Calculated properties

formula, space group, system, method, result
Au3InBi, "P2/m, no. 10", -2% equibiaxial strain in (001), SevenNet-l3i5 (machine-learned potential), cell volume per atom 24 Å3/atom
MgAg2SiSe4, "I-4, no. 82", -, DFT-LDA, electron effective mass 0.11 m_0